freestanding (101)-oriented tetragonal HfO2 (P42/nmc) thin film with a thickness of 6 cation layers, indexed on a 3.6 × 3.6 × 5.2 Å cell, bare, doped with 1 Ta for Hf and 1 N for O per 45 Å² cell, dopants in the second cation layer; PBEsol on r2SCAN+rVV10 geometries (remark: the same calculation in r2SCAN+rVV10 missed its lab check; includes the doped film's leaving its phase; the doped film is only metastable with the dopants in the middle); segregation energy from the film's middle (negative if favorable) -0.958 eV per Ta